* interstitial O near the interface of SiO2 on 4H-SiC(11-20), 3.5 Å into the amorphous SiO2 from interface 1, bonded to 1 O + 1 Si at charge +1, bonded to 2 Si at charge -2: r2SCAN meta-GGA (remark: one site in one model; not converged with the cell's size; its depth differs with its charge; the same calculation in HSE06 missed its lab check) transition level above valence band of 4H-SiC (0/-2) 0.53 eV